DFT results

| Compound | Space group | Case | Functional | Remark | Result |
|---|---|---|---|---|---|
| Ti3TaPt2Al6 | Imm2 | neutral Ti vacancy (next to 10 Al and 2 Ti), 24-atom cell | HISS | doubtful: the average over energy may be far from the value at the Fermi level itself, and can even change the other way | electronic DOS in a window of about ±0.4 eV centered on the Fermi energy 0.437 states/eV per atom |
| Sr3Cd2P4 | C2/m | (010) surface, 4.3 Å film | DFT (PBEsol) | - | E_vac − E_CBM 2.7 eV |